Simulation summary

- titanite-type TaAlCaO₅: DFT-r2SCAN electron effective mass 1.20 m_e
- Bi2Te3-type indium(III) telluride: r2SCAN+rVV10 band centre from the Fermi level (filled shells, Te 5p) -2.30 eV
- PuHCl₃ [P1̄]: r2SCAN+rVV10 shifted to the HSE06 gap refractive index at 589 nm (at 18° from b) 1.82, refractive index at 589 nm (at 30° from a) 1.83, refractive index at 589 nm (at 14° from c) 1.88
- SnHfAg₂ [P4/mmm]: DFT-r2SCAN formation energy -0.09 eV/atom